Calculated properties

HSE06 hybrid DFT gives RuPtRhAl (F-43m) (on the lattice of RuPtNiAl) (remark: doubtful: the average over energy may be far from the value at the Fermi level itself, and can even change the other way) a density of states within about 0.2 eV of the Fermi level of 1.072 states/eV per atom.